DFT results

intermetallic Zr<sub>2</sub>Mo<sub>3</sub>Al (R-3m, #166), constrained to the Zr<sub>2</sub>V<sub>3</sub>Al lattice
functional: hybrid DFT (HSE06)
average DOS within approximately ±0.2 eV of the Fermi level: 0.614 states/eV per atom

MoN<sub>2</sub> (molybdenum dinitride) (P-6m2, #187), ε<sub>biax</sub> = -1% in the (0001) plane
functional: DFT-PBEsol
softest optical mode frequency at q = 0 (negative if unstable): 583.6 cm-1
average lattice thermal conductivity at 300 K: 172.8 W/mK
lattice thermal conductivity perpendicular to the c axis at 300 K: 160.1 W/mK
lattice contribution to the c-axis thermal conductivity at 300 K: 198.1 W/mK
average lattice thermal conductivity of the isotopically pure crystal at 300 K: 240.1 W/mK